the transition state for diffusion of B into the Al-terminated θ-CuAl2(001) surface, 1.4 B atoms/nm², between its most stable site up to 2.15 Å deep and that 2.15 to 4.3 Å deep by rev-vdW-DF2 -> height of B above the clean surface's top atoms -1.83 Å, distance from B to the nearest Al 2.11 Å, distance from B to the nearest Cu 2.30 Å, Bader charge of B -2.14 e